Simulation summary

TASK on r2SCAN geometries gives In2O3 (Ia-3) with Se on 4.17% of the O sites (1.9×10²¹ cm⁻³) (periodic array of neutral dopants, at the undoped r2SCAN lattice, no spin-orbit coupling) (remark: not checked against measurements) a theoretical mean energy of the third-lowest impurity band in the gap (above the valence band edge) of 0.76 eV, a theoretical bottom of the third-lowest impurity band in the gap (above the valence band edge) of 0.71 eV, a theoretical top of the third-lowest impurity band in the gap (above the valence band edge) of 0.830 eV, a filling of the third-lowest impurity band in the gap of 100 %, a share on Se of the third-lowest impurity band in the gap of 31 % and a share on Se's neighbors of the third-lowest impurity band in the gap of 7 %.